Calculated properties

(0001) Sc4Zn2InGa surface in R-3m, rhombohedral, a half-occupied layer of In termination above Sc; r2SCAN; outer atoms move out from slab middle (In): -0.06 Å
(0 1 3) CrAl2 surface in Pnma, orthorhombic, CrAl2 termination above CrAl2; r2SCAN; outer atoms move out from slab middle (Al): 0.04 Å; outer atoms move out from slab middle (Cr): -0.08 Å
Ni3Sn2 in Pnma, (101) surface, ending in NiSn over 2 Ni; r2SCAN; outer atoms move out from slab middle (Sn): -0.06 Å; outer atoms move out from slab middle (Ni): -0.19 Å
Ca2FeGaO5 in Pnma, (001) surface, ending in 2 O over O; r2SCAN+U; outer atoms move out from slab middle (O): -0.33 Å
(1 0 4) Sc4Pd3Zn surface in P4/mmm, tetragonal, Sc4Pd3Zn termination above Sc4Pd3Zn; r2SCAN; outer atoms move out from slab middle (Pd): -0.28 Å; outer atoms move out from slab middle (Zn): 0.08 Å
(1 0 -1) BaMoF6 surface in P-1, triclinic, F termination above F, F and BaMo; r2SCAN+U; outer atoms move out from slab middle (F): -0.01 Å
(0 0 1) SmMoO4F surface in P21/c, monoclinic, O termination above F (out of OF), O (out of OF) and Mo; r2SCAN; outer atoms move out from slab middle (O): 0.05 Å
(1 0 0) Gd2Ti4O11 surface in C2/c, monoclinic, O termination above Gd; r2SCAN; outer atoms move out from slab middle (O): 0.12 Å